First-principles data

| Formula | Symmetry | System | lab value | Functional | Remark | Result |
|---|---|---|---|---|---|---|
| ZnTiSb2 | R3m | sheet, 4 layers | - | PBE+D3(BJ) | doubtful | work function Φ 4.42 eV |
| Ag2TaNbO6 | R3 | - | - | PBEsol | - | elastic constant C33 240.1 GPa; elastic constant C44 31.39 GPa; ω_max(Γ) of the simulation cell 882.0 1/cm; Poisson's ratio (Hill) 0.391; polycrystalline longitudinal elastic wave velocity v_l 5.276 km s⁻¹; polycrystalline transverse sound velocity 2.236 km s⁻¹ |
| CrF2 | #14 | (010) surface, 4.6 Å thick film | - | PBEsol | - | net magnetization 1.33 Bohr magnetons per atom |
| Zr3CN2 | Immm | (010) surface, 9.2 Å film | - | PET-OMat-S (machine-learned potential) | - | surface energy σ 1.22 J/m^2 |
| zinc-blende CdSe | F-43m | (110) surface, 6.5 Å film | bulk CdSe (sphalerite, F-43m): band gap 1.7 eV (300 K, direct) | LDA | - | computed smallest valence-to-conduction band gap at the same k-point 1.558 eV |
| NiCu2 | #139 | - | - | PBE | - | lattice parameter a 2.537 Å; lattice parameter c 10.74 Å |
| Ni2SiGe | Pmc21 | (010) surface, 11.3 Å film | - | rev-vdW-DF2 | - | work function Φ 4.59 eV |
| GaTe | #160 | sheet, 1 layer thick | - | LDA | - | electron affinity χ 3.98 eV |
| wurtzite InSb | P63mc | (10-10) surface, 4.0 Å film | - | WC | doubtful: it includes the strain energy of another functional's geometry | surface energy σ 0.38 J/m^2 |
| TaWSi4 | #12 | Zr(Ta) defect, 1 of 6 replaced | - | PET-OMAD-S (machine-learned potential) | - | ΔE_sub 0.27 eV |
| MoIr3 | #221 | (111) surface, 6.7 Å thick film | - | LDA (VWN) | doubtful: it includes the strain energy of another functional's geometry | surface energy σ 2.85 J/m^2 |
| GeBiSbTe4 | #160 | sheet, 1 layer thick | - | MACE-MPA-0 (machine-learned potential) | doubtful: it includes the strain energy of another functional's geometry | formation energy -0.17 eV per atom |
| NbWSe2S2 | #156 | - | - | PBE+D3(BJ) | - | lattice parameter a 3.287 Å; lattice parameter c 12.34 Å |
| HfZrV2H8 | #166 | - | - | LAK | - | DOS near E_F (about ±0.4 eV) 0.306 states/eV per atom; spin polarization near the Fermi level 24.51 % |
| Ta2SSe3 | #160 | - | - | LDA | doubtful | DOS near E_F (about ±0.4 eV) 0.632 states/eV per atom |
| TiTaSi4 | #38 | - | - | PBEsol | - | lattice parameter a 3.575 Å; unit-cell parameter b 3.529 Å; lattice parameter c 13.56 Å; theoretical density 6.622 g/cm^3; ⟨d_NN⟩ 2.503 Å; min. internuclear distance 2.411 Å |
| Li2ClBr | #166 | neutral Br(Cl) defect, 28 atoms per supercell, pure elements as reference | - | r2SCAN | doubtful: it includes the strain energy of another functional's geometry | E_f 0.43 eV |
| Ga2AlNP2 | #44 | (100) surface, 3.6 Å thick film | - | HSE06@PBE | - | computed smallest valence-to-conduction band gap at the same k-point 1.965 eV |
| InGaS2 | #160 | - | - | SCAN | - | electron band mass 0.19 m₀ |
| HfZr3NbN5 | Imm2 | - | - | LDA | doubtful: it includes the strain energy of another functional's geometry | formation energy -2.01 eV per atom |
| Zn2SnGeN4 | #7 | neutral V(Zn) defect (site 2 of 2), 32 atoms per supercell, pure elements as reference | - | PBE | - | E_f 4.82 eV |
| monoclinic Ga2O3 | - | (110) surface, 6.0 Å thick film | bulk Ga2O3 (β, C2/m): smallest direct gap 4.9 eV (ARPES) | PBE+D3(BJ) | - | computed smallest valence-to-conduction band gap at the same k-point 2.321 eV |
| MgCd2S3 | #186 | In(Cd) defect (site 2 of 2), 1 of 12 replaced | - | PBEsol | doubtful: the moment doesn't fit the electron count, so bands are partly filled on this k-mesh | net spin magnetic moment per cell 0.778 μ_B; highest spin moment of any atom 0.230 μ_B |
| ZrO2 | #137 | - | ZrO2 (tetragonal, P42/nmc): smallest direct gap 5.87 eV (film, nanostructure, 5 nm layers in Al2O3 nanolaminate, Al2O3 absorption subtracted, optical transmission and reflection) | HSE06@PBE | - | computed smallest valence-to-conduction band gap at the same k-point 6.157 eV |
| RuNi | C2/m | (100) surface, 8.3 Å film | - | SevenNet-0 (machine-learned potential) | - | surface energy σ 2.17 J/m^2 |
| Pb2SSe | #156 | (11-20) surface, 5.0 Å thick film | - | r2SCAN | - | valence band maximum below the vacuum level 4.67 eV |
| Mg3H2Cl4 | #139 | (100) surface, 7.3 Å thick film | - | revPBE+D3(BJ) | - | valence band maximum below the vacuum level 7.63 eV |
| PtNiGeSi | #31 | - | - | r2SCAN | - | DOS at the Fermi level 0.285 states/eV per atom |
| Si3Sn | #115 | neutral Li(i) defect, 32-atom supercell at +1.6% equibiaxial strain parallel to (001), Si-rich growth conditions | - | MACE-MPA-0 (machine-learned potential) | - | E_f -0.26 eV |
| NbVAsP | Imm2 | - | - | SevenNet-0 (machine-learned potential) | - | average volume per atom 16.2 Å³/atom |
| GeSiN2O | #9 | (010) surface, 8.5 Å thick film | - | PBEsol | - | valence band maximum below the vacuum level 6.61 eV |
| Na4TlCl4Br | R-3m | (11-20) surface, 4.1 Å film | - | PBE | doubtful: it includes the strain energy of another functional's geometry | surface energy σ 0.18 J/m^2 |